Simulation summary

When Pca2₁ ZrO2 with Gd on 6.25% and Ta on 6.25% of the cation sites (σ = 0, Zr28Gd2Ta2O64 SQS (one configuration), homogeneous P reversal through P4_2/nmc) is calculated with DFT-PBEsol (remark: not checked against measurements; probably an upper bound), the polarization switching barrier is 35.0 meV per formula unit.